First-principles data

According to r2SCAN+rVV10, Re₃KO₂N₄ (space group Amm2) has a net moment of 0.00 μB/atom.
At the GGA-PBE level, LuYB₂O₆ (space group P2₁) shows a net moment of 0.00 μB/atom.
At the r2SCAN+rVV10 level, VNaF₃ (space group Fddd) shows a net moment of 0.00 μB/atom.
According to r2SCAN+D4, IrTeI (space group P2₁/m) has a volume of 28.2 Å³/atom.